an O vacancy with added S near the interface of amorphous HfO2 on amorphous InGa3Zn2O8 (0.7 Å into the amorphous InGa3Zn2O8 from interface 1) was studied in r2SCAN meta-GGA (remark: one site in one model; the glass itself may hold the carrier; includes a wider rearrangement of the stack; the same calculation in HSE06 missed its lab check), where its transition level above valence band of amorphous InGa3Zn2O8 (+4/0) equals 1.44 eV. Within r2SCAN meta-GGA, an O vacancy next to 2 substitutional N on 2 neighboring O sites, near the interface of amorphous Al$_2$O$_3$ on amorphous InGa$_3$Zn$_2$O$_8$ (0.3 Å deep in a-InGa$_3$Zn$_2$O$_8$, measured from interface 1) (remark: one site in one model; a metastable level in HSE06; the same calculation in HSE06 missed its lab check) is found to have a transition level above valence band of amorphous InGa3Zn2O8 (+1/0) of 1.12 eV.